amorphous ternary oxide containing indium and gallium in a mole ratio of 1 to 5, O atom (bonded to 2 In and 1 Ga at 1.88 to 2.20 Å), defect-free, quenched sample 6; HSE06 on r2SCAN geometries (remark: such values missed their lab check; a learned potential made the glass); ¹⁷O quadrupole coupling C_Q (eQV_zz/h) 6.37 MHz
Si2H6 adsorbed on Si-terminated PtSi(011) (axes b < a < c) precovered with 3.8 CH3 per nm², 1.58 nm² cell; rev-vdW-DF2; total net Bader charge summed over the adsorbate atoms -0.04 e; work-function difference between the surface with and without the adsorbate 0.06 eV; highest harmonic wavenumber of the adsorbate 2158 cm-1